Calculated properties

formula & symmetry & theory & result \\
\hline
Nb2RhAu & P4/mmm & r²SCAN & unscreened plasma energy of the conduction electrons 6.10 eV; lowest of the three principal unscreened plasma energies 5.88 eV; lowest plasmon frequency 13.17 eV; Q_LSP (−ε′/ε″) at 633 nm 0.45; solar energy absorption of an opaque layer 34 %; T_vis of a 10 nm film 20 % \\
NdPdAs & P63/mmc & r²SCAN & unscreened plasma energy of the conduction electrons 1.99 eV; lowest of the three principal unscreened plasma energies 1.27 eV; lowest plasmon frequency 13.66 eV; solar energy absorption of an opaque layer 53 %; T_vis of a 10 nm film 28 %; hyperbolic spectral bandwidth Δ(ħω) 0.00 eV \\
cubic InIr4Se8 & F-43m, #216 & r²SCAN & unscreened plasma energy of the conduction electrons 1.48 eV; lowest plasmon frequency 19.93 eV; solar energy absorption of an opaque layer 64 %; T_vis of a 10 nm film 38 %; average interband ε₂ between 800 and 2500 nm 5.5 \\
monoclinic Ba2Ir2Ga2B & C2/m, #12 & r²SCAN & unscreened plasma energy of the conduction electrons 2.92 eV; lowest of the three principal unscreened plasma energies 2.61 eV; lowest plasmon frequency 11.79 eV; solar energy absorption of an opaque layer 57 %; T_vis of a 10 nm film 36 %; hyperbolic spectral bandwidth Δ(ħω) 0.00 eV \\
trigonal K3MnRe2O9 & P-3m1, #164 & r²SCAN+U & unscreened plasma energy of the conduction electrons 2.05 eV; lowest of the three principal unscreened plasma energies 1.59 eV; lowest plasmon frequency 1.08 eV; spectral width of the transmission window above the plasmon 0.00 eV; solar energy absorption of an opaque layer 78 %; T_vis of a 10 nm film 89 % \\
SrAu11Ga & C2/m & r²SCAN & unscreened plasma energy of the conduction electrons 4.98 eV; lowest of the three principal unscreened plasma energies 4.43 eV; Q_LSP (−ε′/ε″) at 633 nm 1.1; solar energy absorption of an opaque layer 30 %; T_vis of a 10 nm film 37 %; hyperbolic spectral bandwidth Δ(ħω) 0.00 eV \\
tetragonal SrLa2Cu2 & P4/mbm, #127 & r²SCAN & unscreened plasma energy of the conduction electrons 2.80 eV; lowest of the three principal unscreened plasma energies 2.61 eV; lowest plasmon frequency 10.13 eV; Q_LSP (−ε′/ε″) at 633 nm 0.44; solar energy absorption of an opaque layer 39 %; T_vis of a 10 nm film 36 % \\
Pu2H3Cl & P-3m1 & r²SCAN & unscreened plasma energy of the conduction electrons 0.55 eV; lowest of the three principal unscreened plasma energies 0.05 eV; lowest plasmon frequency 13.74 eV; solar energy absorption of an opaque layer 69 %; T_vis of a 10 nm film 50 %; hyperbolic spectral bandwidth Δ(ħω) 0.00 eV \\
cubic Na3Zn4F12 & Im-3, #204 & r²SCAN & unscreened plasma energy of the conduction electrons 1.73 eV; lowest plasmon frequency 1.24 eV; spectral width of the transmission window above the plasmon 7.06 eV; solar energy absorption of an opaque layer 81 %; T_vis of a 10 nm film 95 %; average interband ε₂ between 800 and 2500 nm 0.47 \\
hexagonal Hf5Sn3N & P63/mcm, #193 & r²SCAN & unscreened plasma energy of the conduction electrons 2.64 eV; lowest of the three principal unscreened plasma energies 2.20 eV; lowest plasmon frequency 16.31 eV; solar energy absorption of an opaque layer 50 %; T_vis of a 10 nm film 25 %; hyperbolic spectral bandwidth Δ(ħω) 0.00 eV \\
hexagonal Ba3Ga5 & P63/mmc, #194 & r²SCAN & unscreened plasma energy of the conduction electrons 2.68 eV; lowest of the three principal unscreened plasma energies 2.43 eV; lowest plasmon frequency 10.52 eV; solar energy absorption of an opaque layer 47 %; T_vis of a 10 nm film 21 %; hyperbolic spectral bandwidth Δ(ħω) 0.00 eV \\
orthorhombic Ca5Au6Zn & Immm, #71 & r²SCAN & unscreened plasma energy of the conduction electrons 4.45 eV; lowest of the three principal unscreened plasma energies 3.86 eV; lowest plasmon frequency 11.16 eV; Q_LSP (−ε′/ε″) at 633 nm 0.68; solar energy absorption of an opaque layer 31 %; T_vis of a 10 nm film 37 % \\
orthorhombic Mg8Pt2Ge & Immm, #71 & r²SCAN & unscreened plasma energy of the conduction electrons 4.96 eV; lowest of the three principal unscreened plasma energies 4.50 eV; lowest plasmon frequency 13.17 eV; Q_LSP (−ε′/ε″) at 633 nm 0.27; solar energy absorption of an opaque layer 35 %; T_vis of a 10 nm film 24 % \\
LaRu2SnP & P4/nmm & r²SCAN & unscreened plasma energy of the conduction electrons 3.73 eV; lowest of the three principal unscreened plasma energies 2.68 eV; lowest plasmon frequency 16.05 eV; Q_LSP (−ε′/ε″) at 633 nm 0.05; solar energy absorption of an opaque layer 45 %; T_vis of a 10 nm film 26 % \\
Ag5Al6 & C2/m & r²SCAN & unscreened plasma energy of the conduction electrons 6.38 eV; lowest of the three principal unscreened plasma energies 5.47 eV; lowest plasmon frequency 11.88 eV; Q_LSP (−ε′/ε″) at 633 nm 0.96; solar energy absorption of an opaque layer 20 %; T_vis of a 10 nm film 13 % \\
Li8SrCd4 & I4/mmm & r²SCAN & unscreened plasma energy of the conduction electrons 5.40 eV; lowest of the three principal unscreened plasma energies 4.58 eV; lowest plasmon frequency 8.17 eV; Q_LSP (−ε′/ε″) at 633 nm 2.0; solar energy absorption of an opaque layer 23 %; T_vis of a 10 nm film 49 % \\
tetragonal La2Ni3ZnGa4 & P-4m2, #115 & r²SCAN & unscreened plasma energy of the conduction electrons 4.15 eV; lowest of the three principal unscreened plasma energies 3.02 eV; lowest plasmon frequency 13.34 eV; Q_LSP (−ε′/ε″) at 633 nm 0.47; solar energy absorption of an opaque layer 38 %; T_vis of a 10 nm film 34 % \\
BaIr4As12 & Im-3 & r²SCAN & unscreened plasma energy of the conduction electrons 2.32 eV; lowest plasmon frequency 22.02 eV; solar energy absorption of an opaque layer 58 %; T_vis of a 10 nm film 34 %; average interband ε₂ between 800 and 2500 nm 13 \\
tetragonal Zr2MnGe2 & P4/mbm, #127 & r²SCAN & unscreened plasma energy of the conduction electrons 2.75 eV; lowest of the three principal unscreened plasma energies 2.53 eV; lowest plasmon frequency 17.73 eV; solar energy absorption of an opaque layer 49 %; T_vis of a 10 nm film 28 %; hyperbolic spectral bandwidth Δ(ħω) 0.00 eV \\
tetragonal CaLaMg2Ni & P4/mmm, #123 & r²SCAN & unscreened plasma energy of the conduction electrons 3.53 eV; lowest of the three principal unscreened plasma energies 3.06 eV; lowest plasmon frequency 11.53 eV; solar energy absorption of an opaque layer 45 %; T_vis of a 10 nm film 29 %; hyperbolic spectral bandwidth Δ(ħω) 0.00 eV \\
orthorhombic La5RuTe2 & Pbam, #55 & r²SCAN+rVV10 & unscreened plasma energy of the conduction electrons 1.98 eV; lowest of the three principal unscreened plasma energies 1.55 eV; lowest plasmon frequency 11.86 eV; Q_LSP (−ε′/ε″) at 633 nm 0.13; solar energy absorption of an opaque layer 44 %; T_vis of a 10 nm film 37 % \\
monoclinic Sr2Rh2Sb & C2/c, #15 & r²SCAN & unscreened plasma energy of the conduction electrons 1.86 eV; lowest of the three principal unscreened plasma energies 1.31 eV; lowest plasmon frequency 11.02 eV; Q_LSP (−ε′/ε″) at 633 nm 0.06; solar energy absorption of an opaque layer 48 %; T_vis of a 10 nm film 33 % \\
tetragonal DyOs2Si2 & I4/mmm, #139 & r²SCAN & unscreened plasma energy of the conduction electrons 4.85 eV; lowest of the three principal unscreened plasma energies 4.41 eV; lowest plasmon frequency 21.07 eV; solar energy absorption of an opaque layer 47 %; T_vis of a 10 nm film 45 %; hyperbolic spectral bandwidth Δ(ħω) 0.00 eV \\
cubic RhPdAs & F-43m, #216 & r²SCAN & unscreened plasma energy of the conduction electrons 5.11 eV; lowest plasmon frequency 16.56 eV; Q_LSP (−ε′/ε″) at 633 nm 0.39; solar energy absorption of an opaque layer 44 %; T_vis of a 10 nm film 39 %; average interband ε₂ between 800 and 2500 nm 23 \\
monoclinic La3SnO & C2/m, #12 & r²SCAN+rVV10 & unscreened plasma energy of the conduction electrons 2.70 eV; lowest of the three principal unscreened plasma energies 2.47 eV; lowest plasmon frequency 8.19 eV; solar energy absorption of an opaque layer 48 %; T_vis of a 10 nm film 31 %; hyperbolic spectral bandwidth Δ(ħω) 0.00 eV \\
orthorhombic V3Mn4Ge & Pmmm, #47 & r²SCAN & unscreened plasma energy of the conduction electrons 3.34 eV; lowest of the three principal unscreened plasma energies 2.75 eV; lowest plasmon frequency 16.97 eV; solar energy absorption of an opaque layer 47 %; T_vis of a 10 nm film 21 %; hyperbolic spectral bandwidth Δ(ħω) 0.00 eV \\
VCr2Ir3 & Cmmm & r²SCAN & unscreened plasma energy of the conduction electrons 4.86 eV; lowest of the three principal unscreened plasma energies 3.94 eV; solar energy absorption of an opaque layer 36 %; T_vis of a 10 nm film 9 %; hyperbolic spectral bandwidth Δ(ħω) 0.00 eV; average interband ε₂ between 800 and 2500 nm 45 \\
HoIrGe & Pnma & r²SCAN & unscreened plasma energy of the conduction electrons 2.71 eV; lowest of the three principal unscreened plasma energies 2.22 eV; lowest plasmon frequency 17.65 eV; solar energy absorption of an opaque layer 53 %; T_vis of a 10 nm film 31 %; hyperbolic spectral bandwidth Δ(ħω) 0.00 eV \\
Zn2Ga4Al5 & P-1 & r²SCAN & unscreened plasma energy of the conduction electrons 8.41 eV; lowest of the three principal unscreened plasma energies 7.79 eV; lowest plasmon frequency 14.51 eV; Q_LSP (−ε′/ε″) at 633 nm 1.8; solar energy absorption of an opaque layer 11 %; T_vis of a 10 nm film 8 % \\
TmCu4Al8 & I4/mmm & r²SCAN & unscreened plasma energy of the conduction electrons 4.48 eV; lowest of the three principal unscreened plasma energies 4.42 eV; lowest plasmon frequency 16.45 eV; Q_LSP (−ε′/ε″) at 633 nm 0.13; solar energy absorption of an opaque layer 32 %; T_vis of a 10 nm film 12 % \\
Ba2AuIn & P4/mmm & r²SCAN & unscreened plasma energy of the conduction electrons 3.59 eV; lowest of the three principal unscreened plasma energies 2.52 eV; lowest plasmon frequency 8.77 eV; Q_LSP (−ε′/ε″) at 633 nm 0.42; solar energy absorption of an opaque layer 40 %; T_vis of a 10 nm film 40 % \\
cubic V6AlGe & Pm-3, #200 & r²SCAN & unscreened plasma energy of the conduction electrons 3.40 eV; lowest plasmon frequency 19.65 eV; Q_LSP (−ε′/ε″) at 633 nm 0.04; solar energy absorption of an opaque layer 37 %; T_vis of a 10 nm film 15 %; average interband ε₂ between 800 and 2500 nm 44 \\